Calculated properties

According to LDA, a thin film exposing the (110) face of lithium iodide (LiI) (about 10 Å thick, with sodium in place of the outermost lithium) has an electron affinity χ of 2.22 eV.